{"compound": "Yb2HfZrSb2", "space_group": "P-4m2", "method": "r2SCAN+rVV10", "magnetization M [μB per atom]": 0.00}
{"compound": "MgRhGa", "space_group": "Pnma", "method": "DFT (r2SCAN)", "magnetization M [μB per atom]": 0.00}
{"compound": "Ni3S4", "space_group": "Fd-3m", "method": "DFT-PBE", "magnetization M [μB per atom]": 0.00}
{"compound": "CaZn₂₅S₂₆", "space_group": "R3, rhombohedral", "method": "DFT (r2SCAN)", "magnetization M [μB per atom]": 0.00}
{"compound": "Gd₃O₄I", "space_group": "I4̄m2, tetragonal", "method": "BEEF-vdW", "remark": "the magnetic order is undecided", "magnetization M [μB per atom]": 0.88}
{"compound": "BaHo₂NiO₅", "space_group": "P4/mbm, tetragonal", "method": "DFT (r2SCAN)", "remark": "4f moments left out", "magnetization M [μB per atom]": 0.00}
{"compound": "TlAlSiS₄", "space_group": "P2, monoclinic", "method": "DFT (r2SCAN)", "magnetization M [μB per atom]": 0.00}
{"compound": "Ga₂O₃", "space_group": "I4/mmm, tetragonal", "method": "r2SCAN+rVV10", "magnetization M [μB per atom]": 0.00}
{"compound": "Sc₄Sn₃O₁₂", "space_group": "P1̄, triclinic", "method": "DFT (r2SCAN)", "magnetization M [μB per atom]": 0.00}
{"compound": "KPbZrF₇", "space_group": "Cmcm, orthorhombic", "method": "DFT (r2SCAN)", "magnetization M [μB per atom]": 0.00}
{"compound": "Pb3Cl2F4", "space_group": "I4/mmm", "method": "DFT (LDA)", "magnetization M [μB per atom]": 0.00}
{"compound": "chalcostibite CuSbS₂", "space_group": "Pnma, orthorhombic", "method": "DFT-PBE", "magnetization M [μB per atom]": 0.00}
{"compound": "KTa₂AsS₂", "space_group": "P6₃/mmc, hexagonal", "method": "r2SCAN+rVV10", "magnetization M [μB per atom]": 0.00}
{"compound": "PbSn(BO3)2", "space_group": "R-3", "method": "r2SCAN+rVV10", "magnetization M [μB per atom]": 0.00}
{"compound": "Zr₅Al₄", "space_group": "P6₃/mcm, hexagonal", "method": "DFT (r2SCAN)", "magnetization M [μB per atom]": 0.00}
{"compound": "Cr₃TcRu₅Ge₃", "space_group": "P3m1, trigonal", "method": "DFT-PBEsol", "remark": "the magnetic order is undecided", "magnetization M [μB per atom]": 0.00}